Ni2CuAl (I4/mmm), germanium dopant on an aluminum site (Ge_Al), 1 in 8 / DFT-r2SCAN / electronic DOS in a window of about ±0.4 eV centered on the Fermi energy: 0.380 states/eV per atom
Zr5Pb3P (P6_3/mcm), neutral vacant zirconium site (Va_Zr) (17-fold site), 36-atom cell / DFT-r2SCAN / electronic DOS in a window of about ±0.4 eV centered on the Fermi energy: 0.548 states/eV per atom
SrLaAuGe (F-43m), neutral nitrogen interstitial (N_i), 32-atom cell / optPBE-vdW / electronic DOS in a window of about ±0.4 eV centered on the Fermi energy: 0.328 states/eV per atom
TiPd2 (I4/mmm), lutetium dopant on a palladium site (Lu_Pd), 1 in 18 / MS-B86bl / electronic DOS in a window of about ±0.4 eV centered on the Fermi energy: 0.539 states/eV per atom
RhCu2Al4 (Cmmm), silver dopant on a copper site (Ag_Cu), 1 in 8 / SOGGA / electronic DOS in a window of about ±0.4 eV centered on the Fermi energy: 0.236 states/eV per atom
IrCo7 (Fm-3m) / DFT-PBEsol / electronic DOS in a window of about ±0.4 eV centered on the Fermi energy: 1.315 states/eV per atom / spin polarisation near the Fermi level: -37.29 % / largest atomic spin magnetic moment: 1.890 μ_B
ZrWTi3C5 (R3m), neutral vacant carbon site (Va_C) (site 1 of 5), 40-atom cell / DFT-PBEsol / electronic DOS in a window of about ±0.4 eV centered on the Fermi energy: 0.282 states/eV per atom
Zn3GaO4 (I-42m) / DFT (LDA) / electronic DOS in a window of about ±0.4 eV centered on the Fermi energy: 0.107 states/eV per atom
CoPdP (P4/nmm), rhodium dopant on a cobalt site (Rh_Co), 1 in 8 / DFT-PBEsol / electronic DOS in a window of about ±0.4 eV centered on the Fermi energy: 0.281 states/eV per atom
Yb7Au3 (P63mc) / r2SCAN+rVV10 (remark: doubtful: the average over energy may be far from the value at the Fermi level itself, and can even change the other way) / electronic DOS in a window of about ±0.4 eV centered on the Fermi energy: 6.504 states/eV per atom
PtPd2Ni5Si4 (Pm), arsenic dopant on a silicon site (As_Si) (next to 5 Ni, 2 Pd and 2 Pt), 1 in 8 / r2SCAN+SOC / electronic DOS in a window of about ±0.4 eV centered on the Fermi energy: 0.236 states/eV per atom
CoNi7 (P-6m2), iron dopant on a nickel site (Fe_Ni) (site 1 of 3), 1 in 21 / DFT-HSE06 / electronic DOS in a window of about ±0.4 eV centered on the Fermi energy: 0.356 states/eV per atom / spin polarisation near the Fermi level: -47.71 % / net spin magnetic moment per cell: 24.64 μ_B / largest atomic spin magnetic moment: 3.388 μ_B
AlB2-type vanadium diboride (P6/mmm), sodium dopant on a vanadium site (Na_V), 1 in 8 / DFT-HSE06 / electronic DOS in a window of about ±0.4 eV centered on the Fermi energy: 0.235 states/eV per atom
Ba10Bi4O3 (I4/mmm) / DFT-PBEsol / electronic DOS in a window of about ±0.4 eV centered on the Fermi energy: 0.465 states/eV per atom
TaSi2 (tantalum disilicide) (P3_112), vanadium dopant on a tantalum site, 1 in 9 / DFT-r2SCAN / electronic DOS in a window of about ±0.4 eV centered on the Fermi energy: 0.297 states/eV per atom
AgCu2I4 (I-4), neutral silver antisite on the copper site (Ag_Cu) (site 1 of 2), 35-atom cell / GFN1-xTB (tight binding) / electronic DOS in a window of about ±0.4 eV centered on the Fermi energy: 1.347 states/eV per atom
HfTi2TaN4 (Pmm2), neutral vacant hafnium site (Va_Hf), 32-atom cell / DFT-r2SCAN / electronic DOS in a window of about ±0.4 eV centered on the Fermi energy: 0.311 states/eV per atom
Y2HfIr3 (P4/mmm), neutral vacant iridium site (Va_Ir) (12-fold site), 24-atom cell / OFR2 / electronic DOS in a window of about ±0.4 eV centered on the Fermi energy: 0.565 states/eV per atom
Hf6CN (P-31c), neutral hydrogen interstitial (H_i), 32-atom cell / DFT-HSE06 / electronic DOS in a window of about ±0.4 eV centered on the Fermi energy: 0.458 states/eV per atom
TaNb15C8 (Cm) / r2SCAN+SOC / electronic DOS in a window of about ±0.4 eV centered on the Fermi energy: 0.359 states/eV per atom
β-TiCu3 / DFT (LDA) / electronic DOS in a window of about ±0.4 eV centered on the Fermi energy: 0.595 states/eV per atom
B20 nickel monosilicide (P2_13), gold dopant on a silicon site (Au_Si), 1 in 16 / r2SCAN+SOC / electronic DOS in a window of about ±0.4 eV centered on the Fermi energy: 0.301 states/eV per atom
Mg4Pd3 (R-3), neutral vacant magnesium site (Va_Mg) (next to 7 Mg and 7 Pd), 28-atom cell / DFT (LDA) (remark: doubtful: a label or description may not fit the structure that was computed) / electronic DOS in a window of about ±0.4 eV centered on the Fermi energy: 0.397 states/eV per atom
NbW4 (I4/m) / DFT-r2SCAN / electronic DOS in a window of about ±0.4 eV centered on the Fermi energy: 0.380 states/eV per atom